Simulation summary

compound, space group, case, method, result
CdI2-type hafnium(IV) selenide, -, -0.75% (0001) biaxial strain, PET-OMat-S+D3(BJ) (machine-learned potential), average volume per atom 24.0 Å^3/atom
trigonal Al3P2As, #156, -, DFT (PBEsol), direction-averaged hole mass mh (harmonic mean) 0.307 m_e; shear modulus (VRH average) 43.82 GPa; Hill-averaged Young's modulus 111.5 GPa; C11 148.8 GPa; C12 52.90 GPa